phosphorus trifluoride (space group R-3), element: P
functional: BSE on r2SCAN
BSE core-exciton binding energy of the first P K-edge peak: 6.8 eV
P K-edge linear dichroism: 0.86 Mb